First-principles data

compound  space group  system  theory  remark  static dielectric constant κ
K2MgH3F  Immm, orthorhombic  4.5 GPa  r²SCAN  -  5.9
RbMgSb (rubidium magnesium antimonide)  P4/nmm, tetragonal  -  PBEsol  doubtful  12.3
Bi2Si2O7  C2/m  at 3 GPa  r²SCAN  -  16.4
Ca2ZnO3 (calcium zinc oxide)  Cmc2_1, orthorhombic  -  PBEsol  -  10.3